First-principles data

Within PBEsol, AuBaScSe3 (P21/m) is found to have a volume of 24.7 Å³ per atom.

Within r2SCAN, Ag2BeSiTe4 (I-4) is found to have a volume of 28.1 Å³ per atom.